Calculated properties

SrRh2B2N [I4/mmm], at 5 GPa by rev-vdW-DF2 -> density of states within about 0.2 eV of the Fermi level 0.252 states/eV per atom
HfAuNiCu [Pmmm] by LDA -> density of states within about 0.2 eV of the Fermi level 0.988 states/eV per atom, mean Fermi velocity 2.749 10⁵ m/s
Zr3TaCN3 [Amm2] by rMS-RPBEl -> density of states within about 0.2 eV of the Fermi level 0.309 states/eV per atom
beta-WB [Cmcm] by HSE -> density of states within about 0.2 eV of the Fermi level 0.300 states/eV per atom, mean Fermi velocity 8.548 10⁵ m/s
Ti2VPt [P4/mmm], keeping the Hf2VPt lattice by rev-vdW-DF2 -> density of states within about 0.2 eV of the Fermi level 1.200 states/eV per atom, mean Fermi velocity 2.953 10⁵ m/s
ZrAl2 [P6/mmm] by r²SCAN -> density of states within about 0.2 eV of the Fermi level 0.357 states/eV per atom, mean Fermi velocity 6.845 10⁵ m/s
Ti3Mo3Al2 [Pmm2], keeping the W3Mo3Al2 lattice by HSE -> density of states within about 0.2 eV of the Fermi level 0.920 states/eV per atom
WIr2Ni [P4/mmm] by HSE -> density of states within about 0.2 eV of the Fermi level 0.626 states/eV per atom, mean Fermi velocity 3.681 10⁵ m/s, shear modulus (Hill average) 143.4 GPa, Young's modulus (Hill average) 377.8 GPa, elastic constant C11 471.6 GPa, elastic constant C12 289.9 GPa
In2AlGaN3As [Cm] by HSE -> density of states within about 0.2 eV of the Fermi level 0.090 states/eV per atom
Sc4HfCu [P4/mmm], keeping the Sc4HfAg lattice by vdW-DF2 -> density of states within about 0.2 eV of the Fermi level 1.542 states/eV per atom
HgRhNiIn [F-43m] by r²SCAN -> density of states within about 0.2 eV of the Fermi level 0.611 states/eV per atom, mean Fermi velocity 4.678 10⁵ m/s
LaIrIn3 [I4mm] by N12 -> density of states within about 0.2 eV of the Fermi level 0.596 states/eV per atom
ordered ScSb0.5As0.5 [R-3m] by HSE -> density of states within about 0.2 eV of the Fermi level 0.116 states/eV per atom
ordered Sn0.375Si0.125Ge0.5 [Cm], at 0.5 GPa by SCAN -> density of states within about 0.2 eV of the Fermi level 0.086 states/eV per atom
MnRuAuAl [F-43m] by LDA -> density of states within about 0.2 eV of the Fermi level 0.573 states/eV per atom, mean Fermi velocity 4.012 10⁵ m/s, spin polarisation near the Fermi level -21.60 %, largest spin moment on one atom 3.558 μB
Mn2Ni3Ag [P4/mmm] by PBEsol+SOC -> density of states within about 0.2 eV of the Fermi level 0.593 states/eV per atom, largest spin moment on one atom 3.257 μB, largest orbital moment on one atom, in size 0.044 μB
HfZrSi [P4/nmm], keeping the HfTiSi lattice by r2SCAN+rVV10 -> density of states within about 0.2 eV of the Fermi level 0.438 states/eV per atom
MoRuGe [P-6m2] by SCAN -> density of states within about 0.2 eV of the Fermi level 0.330 states/eV per atom, mean Fermi velocity 5.556 10⁵ m/s
Sc6SiGeC2 [Fm-3m], +1.6% biaxial strain in the (001) plane by r²SCAN -> density of states within about 0.2 eV of the Fermi level 0.469 states/eV per atom, energy relative to the unstrained cell 7.761 meV/atom, mean in-plane stress, positive in tension 4.291 GPa
TiTaAlC [P63mc] by HSE12s -> density of states within about 0.2 eV of the Fermi level 0.290 states/eV per atom
ordered NiTe0.25S0.75 [Pm], -0.75% strain applied along the [100] axis by HSE -> density of states within about 0.2 eV of the Fermi level 0.493 states/eV per atom
Ta5NbC4 [P4/m], at 6 GPa by HSE -> density of states within about 0.2 eV of the Fermi level 0.312 states/eV per atom
Mo2TiTe6 [C2/m] by r2SCAN+rVV10 (remark: doubtful) -> density of states within about 0.2 eV of the Fermi level 0.352 states/eV per atom
HfPtNiCu [F-43m] by r²SCAN -> density of states within about 0.2 eV of the Fermi level 0.569 states/eV per atom, mean Fermi velocity 5.421 10⁵ m/s
BaCaZn [P4/nmm] by r2SCAN+SOC -> density of states within about 0.2 eV of the Fermi level 0.913 states/eV per atom
ZrPtS3Te [P3m1] by rVV10 -> density of states within about 0.2 eV of the Fermi level 0.215 states/eV per atom, shear modulus (Hill average) 21.04 GPa, Young's modulus (Hill average) 53.85 GPa, elastic constant C11 116.2 GPa, elastic constant C12 35.06 GPa, elastic constant C13 20.20 GPa
B19 VPt by vdW-DF -> density of states within about 0.2 eV of the Fermi level 1.112 states/eV per atom, mean Fermi velocity 3.020 10⁵ m/s
Zr2TiN3 [Immm] by GGA-PBEsol -> density of states within about 0.2 eV of the Fermi level 0.391 states/eV per atom, shear modulus (Hill average) 164.7 GPa, Young's modulus (Hill average) 410.8 GPa, Drude plasma energy (mean over directions) 7.788 eV, resistivity times mean free path, ρλ (mean over directions) 6.786 10⁻¹⁶ Ω m², Poisson's ratio (Hill average) 0.247
ZrNi2Si2 [I4/mmm], biaxially strained by -2.25% in the (110) plane, cell otherwise fixed by optB86b-vdW -> density of states within about 0.2 eV of the Fermi level 0.552 states/eV per atom, energy relative to the unstrained cell 19.60 meV/atom, mean in-plane stress, positive in tension -10.67 GPa
Pd3In2 [I4/mmm], keeping the Pd3Al2 lattice by LAK -> density of states within about 0.2 eV of the Fermi level 0.291 states/eV per atom
Ba4GeP [P4/mmm] by r2SCAN+SOC -> density of states within about 0.2 eV of the Fermi level 0.627 states/eV per atom
Mo3Se4Te2 [P-3m1] by vdW-DF2 -> density of states within about 0.2 eV of the Fermi level 0.613 states/eV per atom